Computed values

Calculations on a substitutional Re impurity at the Ti site in B11 TiAu (1 in every 16 substituted) with r2SCAN yield a substitution energy E_sub of 1.58 eV.

With PET-OMat-S (machine-learned potential), we obtain for a Tl2ZnSnSe4(100) slab (I-42m, No. 121) (film thickness 12.0 Å) an E_surf of 0.11 J m-2.

With r2SCAN, we obtain for a substitutional As impurity at the Sn site in GeSi3C3Sn (Pm, No. 6) (1 in every 4 substituted) a substitution energy E_sub of 0.84 eV.

Calculations on the (001) surface of Ga2Al5N7 (C2/m) (12.8 Å film) with HSE06 yield a computed E_gap of 2.95 eV.

With r2SCAN, we obtain for a (101) thin film of Nb2Cu (~8 Å thick, outermost Cu replaced by Ni) a density of electronic states g(E) within roughly 0.2 eV on either side of the Fermi level of 1.053 states/eV per atom.

Calculations on a neutral Sn-on-Cd antisite in Ag2CdSnSe4 (Pm, No. 6) (cell size N_atoms = 32) with HSE06 yield a computed largest energy gap near the Fermi level of 1.188 eV and a computed HOMO-LUMO gap of 1.188 eV.

Calculations on Pd2NiGe4 (R-3m, No. 166) with PET-OMat-S (machine-learned potential) yield a V/N of 17.0 Å³/atom.

With r2SCAN, we obtain for Sr3Au2Sn (P4/mmm, No. 123) an elastic stiffness constant C33 of 65.14 GPa, an elastic stiffness constant C44 of 21.76 GPa, a Hill-averaged Poisson ratio of 0.278, an isotropic aggregate VP of 3.067 km/s, an aggregate shear-wave velocity VS of 1.700 km/s and a ΘD (elastic) of 182.9 K.

With r2SCAN, we obtain for a substitutional Bi impurity at the Ni site in HfNi2Si2 (I4/mmm, No. 139) (1 in every 10 substituted) a density of electronic states g(E) within roughly 0.4 eV on either side of the Fermi level of 0.391 states/eV per atom.

With r2SCAN+rVV10, we obtain for a substitutional Ni impurity at the Cu site in Au5CuBi (P4/mmm, No. 123) (1 in every 4 substituted) a substitution energy E_sub of 0.50 eV.

Calculations on Nb2NiGe2 (C2/m) with PBEsol yield a frequency of the lowest Γ-point optical mode (negative values denote imaginary frequencies) of 101.6 cm-1.

With HSE06, we obtain for a La2PAs(110) slab (P4/mmm, No. 123) (film thickness 6.0 Å) (remark: doubtful: this k-mesh is coarse for a metal) an ionization potential of 3.87 eV.

With HSE06, we obtain for a CoPdP(100) slab (P4/nmm, No. 129) (film thickness 5.3 Å) a workfunction of 4.87 eV.

With HSE12, we obtain for an antifluorite K2Po(111) slab (film thickness 4.8 Å) an electron affinity of 1.44 eV.

With MACE-MPA-0 (machine-learned potential), we obtain for a substitutional C impurity at the Se site (3-fold site) in Chevrel-phase Mo3Se4 (1 in every 16 substituted) a substitution energy E_sub of 3.09 eV.

Calculations on a substitutional Ru impurity at the Rh site in TiRh3 (P6_3/mmc, No. 194) (1 in every 18 substituted) with r2SCAN yield an a-axis lattice constant of 5.459 Å, a lattice constant c of 4.331 Å, a ⟨d⟩ from the doped site to its 12 NNs of 2.695 Å and a relative variation of the volume per atom of -0.022 %.

With PBEsol, we obtain for a FeCo4Ni(11-20) slab (P3m1, No. 156) (film thickness 3.7 Å) an E_surf of 2.84 J m-2.

With HSEsol+SOC, we obtain for a (100) film of HfGeTe (about 10 Å thick) a density of electronic states g(E) within roughly 0.2 eV on either side of the Fermi level of 0.237 states/eV per atom.

Calculations on In6SnP4As2Sb (C2, No. 5) (dopants on mutually distant sites) with CHGNet 0.3.0 (machine-learned potential) (remark: doubtful: the cell, or its vacuum, may be too small for this result) yield a pair association energy (negative favors association) of -0.028 eV.

With MACE-MPA-0 (machine-learned potential), we obtain for a substitutional Zn impurity at the Au site (site 1 of 5) in Au5In9Sn (Cm, No. 8) (1 in every 15 substituted) a substitution energy E_sub of 0.81 eV.

Calculations on a MgHgTe2(11-20) slab (P3m1, No. 156) (film thickness 9.2 Å) with SCAN (remark: doubtful: it includes the strain energy of another functional's geometry) yield an E_surf of 0.23 J m-2.

With r2SCAN, we obtain for a substitutional Pd impurity at the Al site in β-Al2TiO5 (dopant: Pd, 12.5%) a net spin magnetization integrated over the cell of 1 μB and a maximum local spin moment of 0.593 μB.

With MS1, we obtain for a substitutional Sr impurity at the Ba site (site 3 of 3) in Ba5Pd2Sn (Fmmm, No. 69) (1 in every 20 substituted) (remark: doubtful: it includes the strain energy of another functional's geometry) a substitution energy E_sub of -0.09 eV.

With MS-PBEl, we obtain for Ag7Sn (Fm-3m, No. 225) (remark: doubtful) a density of electronic states g(E) within roughly 0.4 eV on either side of the Fermi level of 0.289 states/eV per atom.